- wurtzite AlSb, +1.5% shear strain between [11-20] and [0001]: PBE strain energy 0.488 meV per atom, shearing stress 0.343 GPa